According to r2SCAN+rVV10, CdLuCsTe3 (Cmcm) has an enthalpy of formation of -1.24 eV atom⁻¹.
According to r2SCAN, CuGeSbSe (R3m) has an enthalpy of formation of -0.13 eV atom⁻¹.
At the r2SCAN level, Au4CdGe2S7 (Cc) shows an enthalpy of formation of -0.24 eV atom⁻¹.
At the r2SCAN level, tetragonal Mn2B (I4/mcm) shows an enthalpy of formation of -0.27 eV atom⁻¹. Experiment gives it a formation enthalpy of -91.6 kJ/mol (tetragonal, 298 K).
According to HSEsol, Na16Rb7CsSb8Se32 (I-42m) has an enthalpy of formation of -0.88 eV atom⁻¹.
At the r2SCAN+rVV10 level, CaMgSb (I4/mmm) shows an enthalpy of formation of -0.87 eV atom⁻¹.
At the r2SCAN level, IrNi3La2Ge4 (P4mm) shows an enthalpy of formation of -0.72 eV atom⁻¹.
According to r2SCAN, Rh48MoW15 (Fmm2) has an enthalpy of formation of -0.28 eV atom⁻¹.
At the r2SCAN level, zinc blende ZnPo shows an enthalpy of formation of -0.32 eV atom⁻¹.
According to r2SCAN+rVV10, Cu2FeSn3S8 (R-3m) has an enthalpy of formation of -0.51 eV atom⁻¹.
At the r2SCAN level, Nb3LaO9 (P2_1/m) (spin-unpolarized) shows an enthalpy of formation of -3.12 eV atom⁻¹.
At the r2SCAN+rVV10 level, Ti2Ca2O5Cl2 (I4/mmm) shows an enthalpy of formation of -3.28 eV atom⁻¹.
At the r2SCAN level, BaSi6N8 (Imm2) shows an enthalpy of formation of -1.31 eV atom⁻¹.
According to r2SCAN, Ta3SiTe6 (Pnma) has an enthalpy of formation of -0.44 eV atom⁻¹.
At the r2SCAN+rVV10 level, ScSr2SbO6 (P2_1/c) shows an enthalpy of formation of -3.04 eV atom⁻¹.
According to vdW-DF-cx, AsSe2S (P1) has an enthalpy of formation of 0.00 eV atom⁻¹.
At the r2SCAN level, orthorhombic silver aluminate shows an enthalpy of formation of -2.10 eV atom⁻¹.
At the r2SCAN level, CdGeN2 (cadmium germanium nitride) (Pna2_1) shows an enthalpy of formation of -0.11 eV atom⁻¹.
According to PBEsol, TiOF (P21/c) has an enthalpy of formation of -3.12 eV atom⁻¹.
At the r2SCAN+rVV10 level, Sn3AgSe4 (Cmmm) shows an enthalpy of formation of -0.38 eV atom⁻¹.
According to r2SCAN, Nb7Fe6 (R-3m) has an enthalpy of formation of -0.02 eV atom⁻¹.
According to r2SCAN+rVV10, Hg2MgSe2S (Cmc2_1) has an enthalpy of formation of -0.65 eV atom⁻¹.
At the r2SCAN+rVV10 level, InHg2AgSe4 (I-4) shows an enthalpy of formation of -0.36 eV atom⁻¹.
According to r2SCAN+rVV10, Sc2GeTe (R-3m) has an enthalpy of formation of -1.20 eV atom⁻¹.